{"compound": "Sr5Ga2Sb", "space_group": "I4/mcm", "method": "DFT-r2SCAN", "cell volume per atom [Å^3/atom]": 35.1}
{"compound": "MgPd2Al5", "space_group": "Immm", "method": "DFT-r2SCAN", "cell volume per atom [Å^3/atom]": 17.1}
{"compound": "C16H16N2O2S", "space_group": "P-1", "method": "r2SCAN+rVV10", "cell volume per atom [Å^3/atom]": 9.3}
{"compound": "La2ONCl", "space_group": "C2/m", "method": "DFT-r2SCAN", "cell volume per atom [Å^3/atom]": 22.0}
{"compound": "CsRb2GaBi2", "space_group": "Ibam", "method": "r2SCAN+rVV10", "cell volume per atom [Å^3/atom]": 44.4}
{"compound": "CaPtIn3", "space_group": "Pnma", "method": "DFT-r2SCAN", "cell volume per atom [Å^3/atom]": 23.7}
{"compound": "Fe6Ge2C", "space_group": "P4/mmm", "method": "DFT-r2SCAN", "cell volume per atom [Å^3/atom]": 11.7}
{"compound": "HoRhIn5", "space_group": "P4/mmm", "method": "DFT-r2SCAN", "cell volume per atom [Å^3/atom]": 22.6}
{"compound": "Ba2SrAu6", "space_group": "P6/mmm", "method": "DFT-r2SCAN", "cell volume per atom [Å^3/atom]": 27.5}
{"compound": "GdLuAs2", "space_group": "R-3m", "method": "DFT-r2SCAN", "cell volume per atom [Å^3/atom]": 24.2}
{"compound": "Sr2La4Mg2RuO12", "space_group": "I4/mmm", "method": "DFT-r2SCAN", "cell volume per atom [Å^3/atom]": 13.6}
{"compound": "MgMnAs", "space_group": "P4/nmm", "method": "DFT-r2SCAN", "cell volume per atom [Å^3/atom]": 17.3}